First-principles data

a-InGaZnO4 cooled at a rate of 270 × 10¹² K/s, O atom (bonded to 3 In and 1 Ga; 3.03 Å from the defect) at an O vacancy holding one H (charge -1; as H on metal; the missing O was bonded to 2 In and 1 Ga; nearest metals Zn at 1.7 Å, In at 2.0 Å, In at 2.5 Å, Zn at 3.0 Å and Ga at 3.5 Å) / r²SCAN (remark: such values missed their lab check; a learned potential made the glass; it may ionize in a larger cell; metals trap two of the electrons, and in HSE06 such forms are almost never as stable as charge +1) / electric quadrupole coupling constant C_Q of the O-17 nucleus: -2.44 MHz / EFG asymmetry parameter η: 0.64